Simulation summary

Compound & Space group & System & Method & Remark & Result & observed \\
\hline
VNbO4 & C2/m & (110) surface, 7.3 Å film & DFT-r2SCAN & - & E_surf 0.81 J m-2 & - \\
Bi₃SbS₃Te₃ & Cm & neutral Cu interstitial, 30 atoms per supercell, pure elements as reference & SevenNet-l3i5+D3(BJ) (machine-learned potential) & - & E_f 0.75 eV & - \\
SiS₂ (silicon(IV) sulfide) & Pna2₁ & - & DFT-r2SCAN & - & enthalpy of formation -0.74 eV/atom & SiS2 (Ibam): formation enthalpy -250.6 kJ/mol (298 K) \\
GaF3 & R-3c & (10-10) surface, 4.3 Å film & DFT-HSE06 & doubtful: the cells may differ in a second way, such as a distortion that only some of them made, so their differences needn't come from the stated change & calculated band-gap energy 7.15 eV & bulk GaF3 (R-3c): band gap 9.8 eV \\
HfAs & R3m & - & v2-sregTM & - & mean density of states in a window of roughly ±0.4 eV centred on EF 0.286 states/eV per atom & - \\
Hf₃CN₂ & P4/mmm & neutral N vacancy (site 2 of 3), 48 atoms per supercell, pure elements as reference & PET-OMAD-S (machine-learned potential) & - & E_f 3.58 eV & - \\
W₃GaAl₃Ge₂ & C2 & neutral C interstitial, 27 atoms per supercell, pure elements as reference & SevenNet-0 (machine-learned potential) & - & E_f 1.72 eV & - \\
CaPt₄P₂ & P4₂/mnm & neutral antisite Ca on the Pt sublattice, 28-site supercell & DFT-HSE06 & - & mean density of states in a window of roughly ±0.4 eV centred on EF 0.316 states/eV per atom & - \\